Calculated properties

[PBE] Si2CGe (space group P3m1, no. 156), point defect N_C, 11.1% N: N(E) within ~0.4 eV of E_F = 0.214 states/eV per atom
[LDA] ordered W0.75Mo0.25Si2 (space group P2/m, no. 10): N(E) within ~0.4 eV of E_F = 0.132 states/eV per atom
[PBEsol] Sc3ThAs4 (space group Pm-3m, no. 221), neutral point defect Va_Sc, 32-atom cell: N(E) within ~0.4 eV of E_F = 0.239 states/eV per atom
[LAK] Hf2CO (space group R-3m, no. 166): N(E) within ~0.4 eV of E_F = 0.251 states/eV per atom
[PBEsol] ZrTi4N5 (space group C2/m), neutral Ti vacancy (site 2 of 2), 30-atom cell: N(E) within ~0.4 eV of E_F = 0.330 states/eV per atom
[SCC-DFTB (tight binding)] beta-tin Si (space group I41/amd, no. 141): N(E) within ~0.4 eV of E_F = 0.389 states/eV per atom
[WC] Au (space group Fm-3m), Co substituting for Au, 3.7% Co: N(E) within ~0.4 eV of E_F = 0.384 states/eV per atom, degree of spin polarisation around E_F = -32.80 %, net μ_spin per cell = 1.288 μ_B, largest on-site spin moment = 1.700 μ_B
[PBEsol] ordered Ta0.5Nb0.5C (space group P-6m2, no. 187), neutral point defect Va_C (next to 2 Nb and 3 Ta), 32-atom cell: N(E) within ~0.4 eV of E_F = 0.396 states/eV per atom
[LDA (VWN)] ordered Ga0.75Al0.25As0.25Sb0.75 (space group P3m1, no. 156), point defect Se_Sb (next to 3 Al and 1 Ga), 16.7% Se: N(E) within ~0.4 eV of E_F = 0.155 states/eV per atom
[PBE] PdFe (space group R-3m, no. 166), neutral point defect Va_Fe, 32-atom cell: N(E) within ~0.4 eV of E_F = 1.008 states/eV per atom, degree of spin polarisation around E_F = -65.07 %, net μ_spin per cell = 48.31 μ_B, largest on-site spin moment = 2.976 μ_B
[r2SCAN] Y2Ca2CAs2 (space group P-6m2, no. 187), point defect Se_As, 25% Se (remark: doubtful): N(E) within ~0.4 eV of E_F = 0.274 states/eV per atom
[r²SCAN+D3(BJ)] ordered Hf0.5Zr0.25Ti0.25Se2 (space group P-3m1, no. 164), point defect Bi_Se (site 3 of 4), 3.12% Bi: N(E) within ~0.4 eV of E_F = 0.201 states/eV per atom